{"compound": "ReTe₂", "system": "sheet, constrained to the WTe₂ lattice", "method": "PBEsol", "mean distance to the closest neighbouring atom [Å]": 2.672, "out-of-plane distance between the outermost atoms [Å]": 3.513, "average distance from the Re site to its 6 nearest neighbors [Å]": 2.672}
{"compound": "rhombohedral ordered MnTe₀.₇₅Se₀.₂₅", "space_group": "R3̄m, No. 166", "system": "+1.5% strain along [0001], no Poisson relaxation", "method": "PBEsol", "mean distance to the closest neighbouring atom [Å]": 2.802, "minimum first-shell distance around Te [Å]": 2.802, "longest Te–neighbour distance in the first coordination sphere [Å]": 2.802}
{"compound": "cubic Lu₄Bi₃P", "space_group": "Pm3̄m, No. 221", "system": "constrained to the Lu₄Sb₃P lattice", "method": "PBEsol", "mean distance to the closest neighbouring atom [Å]": 2.937, "average distance from the Bi site to its 6 nearest neighbors [Å]": 2.937}
{"compound": "TaGeSi", "space_group": "I4mm", "system": "on the lattice of WGeSi", "method": "PBE", "mean distance to the closest neighbouring atom [Å]": 2.672, "average distance from the Ta site to its 10 nearest neighbors [Å]": 2.687}
{"compound": "Co2NiCu", "space_group": "Imm2", "system": "+2.4% shear strain between [100] and [010]", "method": "PBEsol", "mean distance to the closest neighbouring atom [Å]": 2.438, "minimum first-shell distance around Co [Å]": 2.434, "longest Co–neighbour distance in the first coordination sphere [Å]": 2.517}
{"compound": "orthorhombic Ba₃HfZr₂O₉", "space_group": "Cmmm, No. 65", "system": "shear strain of +2.4% between the [100] and [001] directions", "method": "PBEsol", "mean distance to the closest neighbouring atom [Å]": 2.254, "minimum first-shell distance around Hf [Å]": 2.079, "longest Hf–neighbour distance in the first coordination sphere [Å]": 2.089}
{"compound": "ZnSiN2", "space_group": "P3m1", "system": "+1.5% biaxial strain in the (0001) plane, other dimensions held", "method": "PBEsol", "mean distance to the closest neighbouring atom [Å]": 1.794, "minimum first-shell distance around Zn [Å]": 1.952, "longest Zn–neighbour distance in the first coordination sphere [Å]": 2.106}
{"compound": "LiPSe2", "space_group": "Cc", "system": "+2.4% biaxial strain in the (100) plane, other dimensions held", "method": "PBE", "mean distance to the closest neighbouring atom [Å]": 2.412, "minimum first-shell distance around P [Å]": 2.237, "longest P–neighbour distance in the first coordination sphere [Å]": 2.377}
{"compound": "tetragonal ordered Hf₀.₅Zr₀.₅GeO₄", "space_group": "P422, No. 89", "system": "constrained to the HfZrTi₂O₈ lattice", "method": "PBEsol", "mean distance to the closest neighbouring atom [Å]": 1.875, "average distance from the Ge site to its 4 nearest neighbors [Å]": 1.810}
{"compound": "monoclinic CdSiO₃", "space_group": "C2/m, No. 12", "system": "constrained to the HgSiO₃ lattice", "method": "PBE+D3(BJ)", "mean distance to the closest neighbouring atom [Å]": 1.767, "average distance from the Cd site to its 5 nearest neighbors [Å]": 2.303}
{"compound": "GeBiSbTe₄", "system": "sheet, biaxially strained in plane by +2.4%", "method": "PBE", "mean distance to the closest neighbouring atom [Å]": 3.017, "out-of-plane distance between the outermost atoms [Å]": 11.03, "minimum first-shell distance around Ge [Å]": 2.867, "longest Ge–neighbour distance in the first coordination sphere [Å]": 2.889}
{"compound": "orthorhombic PbSiGe₂", "space_group": "Pmm2, No. 25", "system": "constrained to the SnSiGe₂ lattice", "method": "PBEsol", "mean distance to the closest neighbouring atom [Å]": 2.475, "average distance from the Pb site to its 4 nearest neighbors [Å]": 2.617}